First-principles data

Within DFT (r2SCAN), an O atom (bonded to 2 In and 1 Ga; 3.73 Å from the defect) at interstitial H (charge +1; as a hydroxyl; nearest metals In at 2.5 Å, Zn at 2.5 Å, Zn at 2.7 Å, Zn at 2.7 Å and In at 2.7 Å) in InGaZnO4 quenched into the amorphous state at 270 K ps⁻¹ (remark: not checked against measurements; a learned potential made the glass; without the cell's charged background, about 0.2 eV higher per unit of positive charge; with the core hole its sign may differ) is found to have an initial-state O 1s core-level binding energy shift relative to the O average in the defect-free film of 0.20 eV and an O 1s binding energy shift in the initial-state approximation, relative to the same atom without the defect of 0.09 eV.